Calculated properties

- K₂PdF₄ (potassium tetrafluoropalladate(II)) (space group No. 12), (110) facet, 15.0 Å film: MS1 (remark: doubtful: it includes the strain energy of another functional's geometry) surface energy 0.32 J/m²
- ordered FeAsTe₀.₅Se₀.₅ (space group No. 2): PBEsol mean atomic volume 16.4 A^3/atom
- ScRu₂Ga₂ (space group No. 127): N12 density of states N(E) averaged over approximately E_F ± 0.4 eV 0.437 states/eV per atom
- Zr₂TiAu (space group No. 123), (110) facet, 8.8 Å film: r²SCAN+SOC density of states N(E) averaged over approximately E_F ± 0.2 eV 1.072 states/eV per atom
- spinel nickel germanate, Zr substitutional on Ni, 1 in 8: PBE0 (remark: doubtful: the moment doesn't fit the electron count, so bands are partly filled on this k-mesh) computed maximum bandgap in the neighbourhood of the Fermi energy 3.112 eV, computed energy gap between occupied and unoccupied states 0.000 eV, total spin magnetic moment of the cell 12.5 μB, largest local magnetic moment (spin contribution) 1.734 μB
- Au₃Zn (space group No. 187), Ga substitutional on Zn, 1 in 9: PET-OMAD-S (machine-learned potential) energy of substitution 0.09 eV
- A15 trimolybdenum silicide (space group No. 223), Nb substitutional on Si, 25% Nb: PBEsol density of states N(E) averaged over approximately E_F ± 0.4 eV 0.564 states/eV per atom
- RhNi4 (space group I4/mmm), (110) surface, 3.6 Å film: PBEsol electron work function 5.14 eV
- Fe4Pd4Ni5 (space group I4/m), (100) surface, 4.7 Å film: EAM (force field) surface energy 1.79 J/m²
- RbNaSe (space group P4/nmm), (100) surface, 4.8 Å film: PBEsol surface energy 0.27 J/m²
- Fr₃K₂AgSbP (space group No. 160): PBEsol (remark: doubtful) average high-frequency dielectric constant 7.886, directionally averaged long-wavelength refractive index 2.808
- Sc4TiN4 (space group I4/m), (100) surface, 7.0 Å film: PBEsol electron work function 2.57 eV